Calculated properties

We ran PET-OMAD-S (machine-learned potential) on Li2PtSb (space group F-43m) and found that its volume is 15 Å³ per atom.
When Ba₂Zn₂OSe₂F₂ (space group I4/mmm, No. 139) is calculated with PBEsol, the volume is 19 Å³ per atom.